formula  system  theory  remark  largest void radius at 30% strain (measured to the nearest nucleus) [Å]  largest lateral slip between neighbouring atoms at 30% strain [Å]
interstitial B at the Σ9 (221)[1-10] symmetric tilt grain boundary in CsCl-type NiAl  0.25 nm² of boundary per B atom, tensile test along the boundary normal at T = 0 K, in-plane lattice constants held fixed, 56-site bicrystal, shortest in-plane dimension 4.0 Å, boundary separation 14 Å, zero strain at the length of the solute-free bicrystal  r2SCAN  a lower structure of the boundary may exist; not fully relaxed  3.1  2.2